Simulation summary

r2SCAN+rVV10 gives ordered SrGa₀.₅Al₀.₅ in Amm2, orthorhombic a bulk modulus B_0 of 32 GPa.
DFT (r2SCAN) predicts that IrSnSb in F4̄3m, cubic has a bulk modulus B_0 of 132 GPa.
DFT (r2SCAN) predicts that CaBe2Ge2-type NdIr₂Si₂ has a bulk modulus B_0 of 186 GPa.
DFT (r2SCAN) gives YbTi₈O₆ in P2/m, monoclinic a bulk modulus B_0 of 164 GPa.